DFT results

Crystal & Space group & Case & Theory & Remark & Electron affinity [eV] \\
\hline
Hg4TeSO8 & P2, #3 & nanosheet, thickness 1 layer & HSE06@PBE & - & 4.25 \\
Sr2ScSbO6 & - & (010) slab, approx. thickness 11 Å, Se instead of the outermost O & hybrid DFT (HSE06) & - & 4.95 \\
CrPd2O6 & - & neutral antisite Cr on the Pd sublattice in a sheet, supercell size: 27 atoms & HSEsol & doubtful & 7.55 \\
In2CrTeO8(010) surface & Cmmm, #65 & t_film = 3.4 Å & DFT (r2SCAN) & - & 6.10 \\